| formula | symmetry | functional | remark | top optical phonon [cm-1] |
|---|---|---|---|---|
| Nb2AuC | R-3m | DFT-PBEsol | without LO-TO splitting | 666 |